DFT results

Compound & Space group & Case & Method & Remark & DOS within ~0.4 eV of E$_{F}$ [states/eV per atom] \\
\hline
As$_{2}$ScB$_{3}$N$_{6}$ & #156 & - & DFT-LDA & - & 0.252 \\
Ta2SSe3 & R3m & +3% biaxial strain in the (0001) plane & SCAN & doubtful & 0.558 \\
Al2B4N5As & P3m1 & - & r2SCAN+D4 & - & 0.144 \\
face-centered tetragonal In & - & - & r2SCAN meta-GGA & doubtful & 0.467 \\